DFT results

r2SCAN gives hexagonal BBa₃O₃P (space group P6₃/mmc, hexagonal) (+1% equibiaxial strain in (0001)) an E_strain of 1.792 meV per atom and an average in-plane normal stress (+ tensile, − compressive) of 1.264 GPa.
SevenNet-l3i5+D3(BJ) (machine-learned potential) gives MgSnO2 (space group Imma) (+0.5% uniaxial strain along [010]) an E_strain of 0.228 meV per atom and a uniaxial tensile stress (negative in compression) of 0.881 GPa.
CHGNet 0.3.0 (machine-learned potential) predicts that orthorhombic monostrontium ruthenate (SrRuO₃) (space group Imma, orthorhombic) (-3% equibiaxial strain in (001)) has an E_strain of 12.70 meV per atom and an average in-plane normal stress (+ tensile, − compressive) of -5.523 GPa.
PBEsol gives MoWO6 (space group P4mm) (+1.5% biaxial strain in the (001) plane) an E_strain of 8.151 meV per atom and an average in-plane normal stress (+ tensile, − compressive) of 6.501 GPa.
PBEsol predicts that tetragonal Ca₂O₆SiTi (space group P4/mmm, tetragonal) (+1% strain along the [110] axis, no transverse cell relaxation) has an E_strain of 1.040 meV per atom and a uniaxial tensile stress (negative in compression) of 3.701 GPa.
rev-vdW-DF2 predicts that monoclinic Ge₄Se₃Te (space group Pm, monoclinic) (ε_biax = -3% in the (001) plane, all other strains zero) has an E_strain of 15.41 meV per atom and an average in-plane normal stress (+ tensile, − compressive) of -3.509 GPa.
EAM (force field) gives FeCo2 (space group P-6m2) (+1.2% biaxial strain in the (0001) plane) an E_strain of 3.007 meV per atom and an average in-plane normal stress (+ tensile, − compressive) of 3.493 GPa.
PET-OMat-S (machine-learned potential) gives GaAlN2 (space group P3m1) (-2.4% biaxial strain in the (0001) plane) an E_strain of 18.29 meV per atom and an average in-plane normal stress (+ tensile, − compressive) of -11.33 GPa.
GFN1-xTB (tight binding) predicts that trigonal indium gallium nitride InGaN₂ (space group P3m1, trigonal) (-2.4% equibiaxial strain in (0001)) has an E_strain of 8.919 meV per atom and an average in-plane normal stress (+ tensile, − compressive) of -4.161 GPa.
PBE predicts that Ga4AlAsPSb3 (space group Cm) (-1.5% uniaxial strain along [001]) has an E_strain of 1.998 meV per atom and a uniaxial tensile stress (negative in compression) of -1.582 GPa.
Stillinger-Weber (force field) predicts that zinc monoselenide (ZnSe) (-2% equibiaxial strain in (001)) has an E_strain of 5.247 meV per atom and an average in-plane normal stress (+ tensile, − compressive) of -1.894 GPa.
PET-OMat-S (machine-learned potential) predicts that HfZrO4 (space group P-4m2) (-3% biaxial strain in the (001) plane) has an E_strain of 36.92 meV per atom and an average in-plane normal stress (+ tensile, − compressive) of -17.95 GPa.
SevenNet-l3i5 (machine-learned potential) predicts that hexagonal strontium chromium nitride Sr₃CrN₃ (space group P6₃/m, hexagonal) (+1% uniaxial deformation along [0001]) has an E_strain of 0.124 meV per atom and a uniaxial tensile stress (negative in compression) of 0.166 GPa.
PBE gives orthorhombic titanium tin sulfide TiSnS₄ (space group Imma, orthorhombic) (+2% uniaxial deformation along [100]) an E_strain of 2.010 meV per atom and a uniaxial tensile stress (negative in compression) of 1.497 GPa.
Tersoff (force field) predicts that rhombohedral GeSi (space group R-3m, rhombohedral) (ε_biax = -1.5% in the (11-20) plane, all other strains zero) has an E_strain of 6.620 meV per atom and an average in-plane normal stress (+ tensile, − compressive) of -3.435 GPa.
MACE-MPA-0 (machine-learned potential) predicts that tetragonal elemental iron (Fe) (space group I4/mmm, tetragonal) ([100]–[001] shear strain: +2.25%) (remark: doubtful) has an E_strain of 1.953 meV per atom and a tangential stress of 2.695 GPa.